Computed values

At the r²SCAN level, a dilute Ge solute in FeSi (Pm-3m) shows a solution energy of Ge on the Si site of 1.09 eV, a ΔH_sol(Ge on Si site) at saturation of 1.09 eV and a ΔV per Ge-for-Si substitution of 3.1 Å3.